Calculated properties

NiAuIn (Imma), [010] axis strained by +3%, remaining dimensions unchanged; OFR2; density of states within about 0.2 eV of the Fermi level: 0.430 states/eV per atom; energy relative to the unstrained cell: 6.484 meV/atom; uniaxial stress, positive in tension: 3.918 GPa
InGa5Sb6 (P3m1), -3% biaxial strain in the (10-10) plane; r2SCAN+D3(BJ); volume: 28.2 Å³ per atom
Ag₂CuNbTe₄ (P4̄2m); r2SCAN; density: 5.963 g/cm³; mean distance to the nearest neighbour: 2.636 Å; lattice constant a: 6.378 Å; lattice constant c: 6.041 Å; mean distance from the Nb site to its 4 nearest neighbours: 2.683 Å
BaPt₂As (I4̄2d), uniaxial strain ∥ [110]: -2%; HSE06 (remark: doubtful); density of states within about 0.2 eV of the Fermi level: 0.207 states/eV per atom
Pb3Ga2O6 (I4/mmm); LDA; volume: 13.5 Å³ per atom
LaYTl₂Te₂S₂ (P2/m); PET-MAD-S 1.6 (machine-learned potential) (remark: doubtful: the cell and its end members may not have kept one structure); energy of mixing from LaYTl2S4 and LaYTl2Te4 in the P2/m structure: 66.39 meV/atom
MoAu3 (R-3m); LDA+SOC; density of states within about 0.2 eV of the Fermi level: 0.702 states/eV per atom
TaWTi2C4 (P3m1); BLYP; density of states within about 0.2 eV of the Fermi level: 0.548 states/eV per atom